Calculations on monoclinic ZrCrAgS₄ (Cm, #8) with r2SCAN yield a mean Bader effective charge QB of Ag of 0.54 e, a mean Bader effective charge QB of Cr of 1.40 e, a mean Bader effective charge QB of Zr of 2.18 e and a mean Bader effective charge QB of S of -1.03 e.
With r2SCAN, we obtain for orthorhombic In₈Ag₃Y₃ (Immm, #71) a mean Bader effective charge QB of Y of 1.56 e, a mean Bader effective charge QB of Ag of -0.44 e and a mean Bader effective charge QB of In of -0.42 e.
Calculations on trigonal Re₂RaO₈ (P-3m1, #164) with r²SCAN+rVV10 yield a mean Bader effective charge QB of Ra of 1.79 e, a mean Bader effective charge QB of Re of 2.94 e and a mean Bader effective charge QB of O of -0.96 e.
With r2SCAN, we obtain for orthorhombic Sn₃Pd (Cmcm, #63) a mean Bader effective charge QB of Pd of -0.71 e and a mean Bader effective charge QB of Sn of 0.24 e.
Calculations on NbPd4Cu (C2/m) with r2SCAN yield a mean Bader effective charge QB of Nb of 1.51 e, a mean Bader effective charge QB of Pd of -0.41 e and a mean Bader effective charge QB of Cu of 0.12 e.
Calculations on hexagonal SnMg₇ (P-6m2, #187) with r2SCAN yield a mean Bader effective charge QB of Sn of -3.06 e.
With r2SCAN, we obtain for tetragonal Mg₂ScSb (P4/mmm, #123) a mean Bader effective charge QB of Sc of 1.10 e, a mean Bader effective charge QB of Mg of 0.79 e and a mean Bader effective charge QB of Sb of -2.67 e.
Calculations on monoclinic PbTlCs (Cm, #8) with r2SCAN yield a mean Bader effective charge QB of Cs of 0.70 e, a mean Bader effective charge QB of Tl of -0.29 e and a mean Bader effective charge QB of Pb of -0.41 e.
Calculations on orthorhombic Pd₄Ca₃P₄ (Immm, #71) with r2SCAN yield a mean Bader effective charge QB of Ca of 1.44 e, a mean Bader effective charge QB of Pd of -0.42 e and a mean Bader effective charge QB of P of -0.65 e.
With r2SCAN, we obtain for rhombohedral TbGa₃B₄O₁₂ (R32, #155) a mean Bader effective charge QB of Tb of 2.29 e, a mean Bader effective charge QB of Ga of 2.09 e, a mean Bader effective charge QB of B of 2.43 e and a mean Bader effective charge QB of O of -1.52 e.
With r2SCAN, we obtain for hexagonal Zr₁₁Y (P6/mmm, #191) a mean Bader effective charge QB of Y of 1.17 e and a mean Bader effective charge QB of Zr of -0.11 e.
With r²SCAN+rVV10, we obtain for Fr2AuCl5 (I4mm) a mean Bader effective charge QB of Fr of 0.89 e, a mean Bader effective charge QB of Au of 0.80 e and a mean Bader effective charge QB of Cl of -0.51 e.
Calculations on tetragonal Bi₅Ca₈I (I-4, #82) with r²SCAN+rVV10 yield a mean Bader effective charge QB of Ca of 1.38 e, a mean Bader effective charge QB of Bi of -2.01 e and a mean Bader effective charge QB of I of -0.96 e.
With r²SCAN+rVV10, we obtain for monoclinic YBaCl₅ (C2/c, #15) a mean Bader effective charge QB of Ba of 1.65 e, a mean Bader effective charge QB of Y of 2.18 e and a mean Bader effective charge QB of Cl of -0.77 e.
Calculations on ScNiGaN (P4/nmm) with r2SCAN yield a mean Bader effective charge QB of Sc of 1.80 e, a mean Bader effective charge QB of Ni of -0.24 e, a mean Bader effective charge QB of Ga of 0.30 e and a mean Bader effective charge QB of N of -1.86 e.
With r2SCAN, we obtain for Y2FeCoGe2C (Cm) a mean Bader effective charge QB of Y of 1.73 e, a mean Bader effective charge QB of Fe of 0.09 e, a mean Bader effective charge QB of Co of -0.15 e, a mean Bader effective charge QB of Ge of -0.96 e and a mean Bader effective charge QB of C of -1.47 e.
With r2SCAN, we obtain for cubic Ni₂B (Fm-3m, #225) a mean Bader effective charge QB of Ni of 0.12 e and a mean Bader effective charge QB of B of -0.24 e.
With r²SCAN+U, we obtain for PbBiPuO6 (P-31c) a mean Bader effective charge QB of Pb of 1.54 e, a mean Bader effective charge QB of Bi of 2.01 e, a mean Bader effective charge QB of Pu of 2.71 e and a mean Bader effective charge QB of O of -1.04 e.
Calculations on tetragonal Ga₂InMg₉ (P4/mmm, #123) with r2SCAN yield a mean Bader effective charge QB of Mg of 1.15 e, a mean Bader effective charge QB of In of -3.18 e and a mean Bader effective charge QB of Ga of -3.60 e.
With r2SCAN, we obtain for Cd3SeF4 (Cc) a mean Bader effective charge QB of Cd of 1.29 e, a mean Bader effective charge QB of Se of -0.76 e and a mean Bader effective charge QB of F of -0.78 e.
Calculations on YSc2Zn9 (R-3m) with r2SCAN yield a mean Bader effective charge QB of Y of 1.62 e, a mean Bader effective charge QB of Sc of 1.48 e and a mean Bader effective charge QB of Zn of -0.51 e.
Calculations on rhombohedral Ag₆AsCl₁₂ (R-3, #148) with r²SCAN+rVV10 yield a mean Bader effective charge QB of Ag of 0.75 e, a mean Bader effective charge QB of As of 1.37 e and a mean Bader effective charge QB of Cl of -0.49 e.
Calculations on rhombohedral AuTa₂C (R-3m, #166) with r2SCAN yield a mean Bader effective charge QB of Ta of 1.57 e, a mean Bader effective charge QB of Au of -1.07 e and a mean Bader effective charge QB of C of -2.07 e.
With r²SCAN+rVV10, we obtain for K2LiIn3I6 (C2/m) a mean Bader effective charge QB of K of 0.82 e, a mean Bader effective charge QB of Li of 0.92 e, a mean Bader effective charge QB of In of 0.63 e and a mean Bader effective charge QB of I of -0.74 e.